1. indium zinc oxide (amorphous, 1 In per 1 Zn), O atom (bonded to 1 In and 2 Zn; 3.68 Å from the defect) at interstitial H (charge -1; as a hydroxyl; nearest metals Zn at 2.5 Å, In at 2.6 Å, In at 2.7 Å, Zn at 2.8 Å and In at 2.8 Å): HSE06 on r²SCAN geometries (remark: such values missed their lab check; a learned potential made the glass; it may ionize in a larger cell; metals trap two of the electrons, and in HSE06 such forms are almost never as stable as charge +1; includes a lasting rearrangement of the glass) ¹⁷O quadrupolar coupling constant C_Q 4.30 MHz
2. oxidative reaction of CH3C(O)OOH with the Si–Si linkage of the silicon model cluster SiH(OH)2–SiH3 in aqueous medium, 3 further explicit waters, etchant at 1 mol/L, multistep oxidation: ωB97M-V/SMD//B3LYP-D4 (remark: this method missed its lab check) gas-phase electronic energy term in the Gibbs free energy barrier ΔG‡ at 25 °C 1.5 kJ/mol, continuum solvation contribution to the Gibbs energy of activation at 25 °C 5.4 kJ/mol, ZPE correction to the activation free energy at 25 °C 7.6 kJ/mol, thermal enthalpy component of the free energy barrier at 25 °C -4.7 kJ/mol, entropy term (-TΔS) of the free energy barrier at 25 °C 62.2 kJ/mol
3. amorphous SiO2 with 4.1 OH/nm², reaction OH* + APTES → C9H22NO3Si* + H2O (APTES = (3-aminopropyl)triethoxysilane), 1.45 nm² cell: r²SCAN+rVV10 (remark: one patch of a glass that a learned potential made; the slab has a lower form) Bader partial charge on the reacting Si atom in the transition-state structure 3.30 e, Bader partial charge on the reacting O atom in the transition-state structure -1.30 e, Bader partial charge on the reacting N atom in the transition-state structure -1.49 e, Bader partial charge on the reacting H atom in the transition-state structure 0.57 e
4. the reaction CHNH2* → NH2* + CH* on Al-terminated γ-TiAl(110): optB88-vdW//rev-vdW-DF2 (remark: not checked against measurements) ΔEr (each adsorbed species calculated separately) -1.44 eV
5. baddeleyite-type hafnium(IV) oxide, P_{Hf} center, charge +1, C1 symmetry, atom: the defect's P, with 4 O as neighbours: r2SCAN highest local vibrational mode (LVM) frequency with only this atom allowed to move 761 cm⁻¹, Einstein-oscillator wavenumber ν̃_E for one atom vibrating along its second-stiffest axis in an otherwise rigid lattice 705 cm⁻¹, Einstein-oscillator wavenumber ν̃_E for one atom vibrating along its axis of smallest force constant in an otherwise rigid lattice 615 cm⁻¹
6. Si(001)-(2×1) with all other surface sites capped by H, reaction SiH3CH3(g) → SiH2CH3* + H* (dissociative adsorption) at the two atoms of one dimer (bare Si and bare Si), 2.36 nm² cell: transition-state theory on HSE06-D3(BJ)//r²SCAN+rVV10 (remark: r2SCAN+rVV10 missed its lab check on barriers) log10 of the gas-surface reaction rate in s⁻¹ per free site at a reactant gas pressure of 1 Torr and 400 °C 3.7, log10 of the gas-surface reaction rate in s⁻¹ per free site at a reactant gas pressure of 1 Torr and 600 °C 3.3, log10 of the gas-surface reaction rate in s⁻¹ per free site at a reactant gas pressure of 1 Torr and 800 °C 3.0, log10 of the gas-surface reaction rate in s⁻¹ per free site at a reactant gas pressure of 1 Torr and 1000 °C 2.9, log10(k/s⁻¹) from the adsorbed state at 400 °C 10.3, log10(k/s⁻¹) from the adsorbed state at 600 °C 10.7
7. HfSi(210) surface reaction SiBr2CH3* → SiBrCH3* + Br* (Si-terminated slab, cell edges b < c < a): optB88-vdW//rev-vdW-DF2 (remark: not checked against measurements) ΔEr (each adsorbed species calculated separately) -0.20 eV
8. gallium zinc oxide (amorphous, 1 Ga per 5 Zn), Zn atom (bonded to 4 O; 3.69 Å from the defect) at interstitial H (charge -1; as a hydroxyl; nearest metals Zn at 2.5 Å, Zn at 2.6 Å, Zn at 2.7 Å, Zn at 3.0 Å and Zn at 3.0 Å): LAK on r²SCAN geometries (remark: such values missed their lab check; a learned potential made the glass; it may ionize in a larger cell; metals trap two of the electrons, and in HSE06 such forms are almost never as stable as charge +1) ⁶⁷Zn NQCC (C_Q) -21.0 MHz
9. MoO(NH)Cl2(ad) → MoO(HCl)NCl(ad) step on the Mo/N termination of β-Mo2N(001): RPBE//rev-vdW-DF2 (remark: the top lies below the separated reactants or products) barrier height from the adsorbed reactant to the transition state 1.95 eV
10. the gas-phase ion-pair formation e⁻ + CH2F → CH2⁺ + F⁻ + e⁻: CCSD(T)//ωB97X-D3(BJ) (remark: not checked against measurements) 0 K thermochemical threshold energy 12.08 eV
11. cobalt disilicide (CoSi2) [Fm-3m], Ga_{i} center: r2SCAN (remark: not checked against measurements) formation energy above that of the most favorable Ga site, at the Co-rich extreme where the formation energy of a native defect falls to zero 2.09 eV, formation energy above that of the most favorable Ga site, at the Si-rich extreme where the formation energy of a native defect falls to zero 2.00 eV, defect formation energy relative to the lowest-energy Ga site, with chemical potentials halfway between their extremes 1.86 eV
12. neutral Ni atom interacting with a neutral Ta atom in vacuum, lowest electronic state found, relative to the separate atoms: scalar-relativistic ωB97M-V (remark: not checked against measurements; lacks spin-orbit coupling, which matters here) potential energy of interaction with the atoms 1.6 Å apart 4.256 eV, potential energy of interaction with the atoms 1.8 Å apart 0.305 eV, potential energy of interaction with the atoms 2 Å apart -1.000 eV